Computed values

| Compound | Symmetry | Case | Method | Remark | Seebeck coefficient at 600 K (doping 1e+18 per cm³) [μV/K] | Seebeck coefficient at 600 K (doping 1e+19 per cm³) [μV/K] | Seebeck coefficient at 600 K (doping 1e+20 per cm³) [μV/K] | Seebeck coefficient at 600 K (doping 1e+21 per cm³) [μV/K] |
|---|---|---|---|---|---|---|---|---|
| Ag2HfAs2O6 | C2/m | electrons | HSE06 + SOC | - | -512 | -316 | -139 | -48 |
| cubic BH10Li4N3 | I213 | p-type conduction | HSE06 + SOC | The holes are so heavy that they may hop rather than move in bands, which the calculation assumes | 815 | 617 | 419 | 223 |
| BaHf(BO3)2 | R-3c | holes | r2SCAN + SOC | - | 743 | 545 | 347 | 157 |
| monoclinic magnesium dititanate (MgTi2O5) | C2/c | n-type carriers | HSE06 + SOC | - | -772 | -573 | -376 | -187 |